First-principles data

formula, space group, system, functional, result
monoclinic FeTaNbO6, Cm, -, r²SCAN, E_f -2.64 eV/atom
trigonal BaSrIr2O6, P3m1, -, MACE-MPA-0 (machine-learned potential), E_f -1.72 eV/atom
(101) tetragonal BaMg2Bi2 surface, I4/mmm, 13.2 Å thick film, GGA-PBEsol, CBM depth below vacuum 3.82 eV
(11-20) rhombohedral NaAcPo2 surface, R-3m, 4.8 Å thick film, GGA-PBEsol, CBM depth below vacuum 2.91 eV
(100) tetragonal LaRuIrB2 surface, I-4m2, 7.8 Å thick film, r²SCAN+SOC, surface energy γ 2.17 J m-2
VPd3Cu2, -, "thin (101)-oriented layer, ~13 Å thick ({301} of the parent tetragonal lattice), outermost Cu replaced by Zn", GGA-PBEsol, work function Φ 4.43 eV
La3Ag2Al7, R-3m, -, r²SCAN, electronic density of states near the Fermi level (within about 0.4 eV) 0.388 states/eV per atom
(100) tetragonal BaAg2GaGe surface, P4/nmm, 9.1 Å thick film, HSEsol, work function Φ 3.59 eV